Calculated properties

Compound	Space group	Method	ΔEf [eV per atom]
Rb2TiF6	P-3m1	r²SCAN+U	-3.52
Cs2HfTe3	Cmcm	PBE	-0.92
CsCoO2	Fd-3m	r2SCAN	-1.39
Ba2La2Cu2Tc2O11	P4/mmm	r²SCAN+rVV10	-2.46
Cs2TiI6	Fm-3m	HSEsol	-1.28
YCo2B2	I4/mmm	r2SCAN	-0.53
LiLuO2	R-3m	r²SCAN+rVV10	-3.15
SrLa2Al2O7	I4/mmm	r²SCANh	-3.40